Ti5N2 (C2/c, #15)
functional: r²SCAN
resistivity at 300 K of a square wire 8 nm wide in r2SCAN, with any correction for spin-orbit coupling: 96.0 μΩ cm
Drude lifetime of the electrons at 300 K in r2SCAN, with any correction for spin-orbit coupling: 13.1 fs
phonon-limited resistivity at 77 K by Ziman's formula in r2SCAN, with any correction for spin-orbit coupling: 7.20 μΩ cm
plasma energy in r2SCAN, with any correction for spin-orbit coupling: 2.08 eV
rise of the phonon-limited resistivity with temperature at 300 K in r2SCAN, with any correction for spin-orbit coupling: 0.419 % per K
ratio of the highest to the lowest resistivity by direction: 1.59

Ba2AsBr (R-3m)
functional: Boltzmann equation in r2SCAN
share of the lattice thermal conductivity that is tunnelling between modes at 300 K by the Boltzmann equation in r2SCAN: 3.31 %
ratio of the best direction's lattice thermal conductivity to the worst's at 300 K by the Boltzmann equation in r2SCAN: 2.31
lattice thermal conductivity in its worst direction at 300 K by the Boltzmann equation in r2SCAN: 1.00 W/(m K)
mean width of the phonons, as a share of their frequency, at 300 K by the Boltzmann equation in r2SCAN: 2.17 %
mean lattice thermal conductivity in r2SCAN at 300 K: 1.9 W/(m K)

L12 Ni3Ge
functional: r2SCAN+rVV10
formation energy: -0.26 eV per atom
experiment: formation enthalpy = -117 kJ/mol, or -0.303 eV/atom

huntite-type neodymium ferroborate
functional: r2SCAN+U
remark: 4f moments left out
magnetic moment: 0.00 μB per atom

Zr6CuPb2 (P-62m, #189)
functional: r²SCAN
density: 8.47 g/cm³
energy above competing phases: 10 meV/atom
cohesive energy: 5.12 eV/atom
states at Fermi level: 0.83 per eV per atom

Tb2SeS (R3m, #160)
functional: r²SCAN
remark: 4f levels left out
computed band gap: 0.00 eV

RbK2Ag3As2 (R-3m, #166), temperature: 600, bands: hse06, carriers: holes, doping: 19
functional: strained cells' stresses (r2SCAN+rVV10)
longitudinal modulus, as AMSET was given it: 48 GPa

MnZnGa (P6_3/mmc, #194)
functional: r2SCAN+rVV10
largest atomic moment: 3.68 μB
magnetisation: 0.00 T
size of the spin polarisation at Fermi level: 0.00 %
lead of parallel spins over the best other order: -46 meV per magnetic atom

BaAg2As2 (I4/mmm, #139)
functional: PBEsol
magnetic moment: 0.00 μB per atom

ZnInAsTe (R3m, #160)
functional: AMSET without the carriers' screening of phonons (r2SCAN's bands fitted to HSE06's, with spin-orbit coupling)
mobility of electrons at 600 K by AMSET: 928 cm²/(V s)
Seebeck coefficient with 10¹⁹ electrons per cm³ at 600 K by AMSET: -95 μV/K
mobility of electrons at 600 K by AMSET along the second-best axis: 1046 cm²/(V s)
rate at which polar phonons scatter electrons in the pure crystal at 600 K: 23.4 per ps
share of polar phonons in the pure crystal's scattering of electrons at 600 K: 95 %
ratio of the best axis's peak power factor with electrons at 600 K by AMSET to the worst axis's at that doping: 1.4

Ag2InGaS4 (I-4, #82)
functional: r2SCAN with the gap of HSE06, with independent particles
highest principal refractive index at 1550 nm: 2.48

Bi2OS2 (P4/nmm, #129)
functional: r2SCAN+rVV10
shear modulus: 31 GPa
Young's modulus: 82 GPa

Cd5Te4S (R3m)
functional: r²SCAN
lattice thermal conductivity along a at 300 K by the Boltzmann equation in r2SCAN: 3.66 W/(m K)
lattice thermal conductivity along b at 300 K by the Boltzmann equation in r2SCAN: 3.66 W/(m K)
lattice thermal conductivity along c at 300 K by the Boltzmann equation in r2SCAN: 3.51 W/(m K)
free path beyond which half of the heat is carried at 300 K by the Boltzmann equation in r2SCAN: 138.6 nm
mean lattice thermal conductivity with one isotope of each element at 300 K by the Boltzmann equation in r2SCAN: 3.65 W/(m K)
share of the heat-carrying phonons' scattering that is by four-phonon collisions at 300 K by the Boltzmann equation in r2SCAN: 29.0 %

CrP2O7 (P2_1, #4), temperature: 300
functional: Boltzmann equation in the hybrid HSE06
remark: without scattering by spins
mean lattice thermal conductivity at 300 K by the Boltzmann equation in HSE06: 4.69 W/(m K)
lattice thermal conductivity in its worst direction at 300 K by the Boltzmann equation in HSE06: 3.60 W/(m K)
ratio of the best direction's lattice thermal conductivity to the worst's at 300 K by the Boltzmann equation in HSE06: 1.75

Ge2Te3 (C2/m, #12)
functional: r2SCAN+rVV10
density: 4.97 g/cm³
energy above competing phases: 54 meV/atom
cohesive energy: 3.13 eV/atom

ThRhC2 (Amm2, #38)
functional: r²SCAN
shear modulus: 78 GPa
Young's modulus: 205 GPa